| crystal | case | theory | remark | adsorption energy for molecular (undissociated) adsorption, negative if favourable [eV] |
|---|---|---|---|---|
| bare Cu(111) | tricarbonyl(trimethylenemethane)ruthenium adsorbed on a full inhibitor layer of imidazole (bound by imidazole → C3H3N2* + ½ H2; 6.1 per nm²), less one molecule per cell,, 1.48 nm² cell | r2SCAN+rVV10 | not checked against measurements | -0.59 |
| bare TiN(100) | TiBr4 adsorbed on a full inhibitor layer of butanethiol (bound by BuSH → C4H9S* + ½ H2; 5.6 per nm²), less one molecule per cell,, 1.78 nm² cell | rev-vdW-DF2//r2SCAN+rVV10 | not checked against measurements; the reference layer relaxed to a lower form | -0.42 |
| pristine W(110) | MoCl5 adsorbed on a full inhibitor layer of 1,2-ethanedithiol (bound by ethanedithiol → C2H5S2* + ½ H2; 3.4 per nm²), less one molecule per cell,, 1.48 nm² cell | rev-vdW-DF2//r2SCAN+rVV10 | not checked against measurements; the inhibitors move aside, over an unknown barrier | -5.22 |
| pristine Mo(110) | Mo(CO)6 adsorbed on a full inhibitor layer of octylphosphonic acid (bound by OctPO3H2 → PC8H18O3* + ½ H2; 5.9 per nm²), less one molecule per cell,, 1.54 nm² cell | rev-vdW-DF2//r2SCAN+rVV10 | not checked against measurements; the reference layer relaxed to a lower form | -0.50 |